PET-OMat-S (machine-learned potential) run on (0 1 0) fergusonite gadolinium niobate surface, t_film = 11.0 Å finished: E_surf = 0.91 J/m2
HISS run on (1 1 1) cubic In3Sn surface [Pm-3m], t_film = 8.1 Å (remark: doubtful: it includes the strain energy of another functional's geometry) finished: E_surf = 0.33 J/m2
DFT-PBEsol run on BaPdZnAl [R3m], (11-20) surface, 8.7 Å film finished: E_surf = 0.92 J/m2
DFT-PBEsol run on (1 0 0) monoclinic F6HHgLi2 surface [C2/m], t_film = 5.6 Å finished: E_surf = 0.20 J/m2
TPSS run on (11-20) trigonal AlBNP surface [P3m1], t_film = 7.9 Å (remark: doubtful: it includes the strain energy of another functional's geometry) finished: E_surf = 1.27 J/m2
CHGNet 0.3.0 (machine-learned potential) run on (1 0 1) tetragonal La3Zn2 surface [I4/mmm], t_film = 7.3 Å finished: E_surf = 0.60 J/m2
DFT (LDA) run on (1 1 0) tetragonal Cu4Mo surface [I4/mmm], t_film = 3.6 Å (remark: doubtful: it includes the strain energy of another functional's geometry) finished: E_surf = 2.49 J/m2
HSEsol+SOC run on (1 1 0) cubic MoRhTaTi surface [F-43m], t_film = 11.1 Å (remark: doubtful: it includes the strain energy of another functional's geometry) finished: E_surf = 3.09 J/m2
SevenNet-l3i5 (machine-learned potential) run on (0 1 0) orthorhombic AuLaSSrTe2 surface [Cmcm], t_film = 7.2 Å finished: E_surf = 0.36 J/m2
DFT-HSE06 run on (10-10) hexagonal InNSc2 surface [P63/mmc], t_film = 8.4 Å (remark: doubtful: it includes the strain energy of another functional's geometry) finished: E_surf = 1.75 J/m2
DFT (LDA) run on (11-20) CuPt-ordered GaInSb2 surface, t_film = 4.5 Å (remark: doubtful: it includes the strain energy of another functional's geometry) finished: E_surf = 0.46 J/m2
PET-OMat-S (machine-learned potential) run on (0 1 0) orthorhombic B2Ni5Zr surface [Immm], t_film = 15.2 Å finished: E_surf = 2.30 J/m2